DFT results

Calculations on orthorhombic S4Sc2Sr in Pnma with r2SCAN meta-GGA yield a maximum directional lattice thermal conductivity at room temperature from the Boltzmann transport equation with r2SCAN of 5.90 W m⁻¹ K⁻¹.

With r²SCAN+rVV10, we obtain for monoclinic Nd3O3Sb in C2/m (remark: 4f levels left out) a calculated electronic band gap of 0.81 eV.